Calculated properties

RPBE//rev-vdW-DF2 gives the reaction Mo(N(CH3)2)* → Mo(CH3NCH2)* + H* on Si-terminated Mo5Si3(110) (remark: the barrier may be too low, as DFT didn't follow the whole path) an activation barrier from the adsorbed reactant of 0.92 eV. ωB97M-V//ωB97X-D3(BJ) predicts that gaseous HfO (name: hafnium monoxide) has a change in the cation's energy on relaxing from the neutral's geometry of -0.04 eV and a change in the anion's energy on relaxing from the neutral's geometry of -0.06 eV.